Q: What does HSE06 give for tetragonal Cu2S?
A: The theoretical minimum direct band gap is 1.90 eV.
In experiments on Cu2S (γ (chalcocite), P21/c), the smallest direct gap is 1.83 eV (film, 300 K, transmission and reflection).

Q: What does HSE06 give for CaMg3Te4 [R-3m, no. 166]?
A: The theoretical minimum direct band gap is 2.73 eV and the theoretical band gap with SOC is 1.92 eV.

Task: estimate the r²SCAN+rVV10 result for Pb2TeO5 [C2/c].
Answer: theoretical minimum direct band gap 2.80 eV and theoretical band gap with SOC 2.60 eV

Task: estimate the HSE06 result for Cu2CdSiSe2S2 [C2, no. 5].
Answer: theoretical minimum direct band gap 1.90 eV and theoretical band gap with SOC 1.88 eV